Computed values

When Rh self-diffusion in the Σ5 (210)[001] symmetric tilt GB of fcc Rh is calculated with r2SCAN (remark: this method missed its lab check), the formation energy of the Rh vacancy is 1.21 eV and the formation energy of the Rh self-interstitial is 1.21 eV.
When Rh self-diffusion along the coincidence interface of Rh(111) with bcc Ta(110) (6:5 surface unit cells, twist angle 19.5°, in-plane strain in Ta of -0.4% and -2.4%) is calculated with r2SCAN (remark: this method missed its lab check; an idealized interface; metastable, as the host can rebuild around the defect), the formation energy of the Rh vacancy is 1.55 eV.
We ran RPBE on Rh self-diffusion along the coincidence interface of Rh(111) with N-terminated wurtzite AlN(000-1) (4:3 coincidence cell, rotation angle 30°, AlN strained by -0.1% and -0.1%) (remark: the same calculation in r2SCAN missed its lab check; an idealized interface; may depend on the cell's width) and found that its formation energy of the Rh vacancy is 0.36 eV and its formation energy of the Rh self-interstitial is 4.19 eV.